{"formula": "TiSe₂/1L-PtS₂ junction", "xc": "r²SCAN+rVV10 with HSE06 band edges", "remark": "this method failed a lab check: a barrier's change between two contacts, against spectra", "Schottky barrier Φn [eV]": 1.21, "Schottky barrier Φp [eV]": 1.44}
{"formula": "cubic ThN(100)/orthorhombic LaBO₃(101) contact", "xc": "r²SCAN+rVV10 with HSE06 band edges", "remark": "this method failed a lab check: a barrier's change between two metals on one substrate", "Schottky barrier Φn [eV]": 1.38, "Schottky barrier Φp [eV]": 5.35}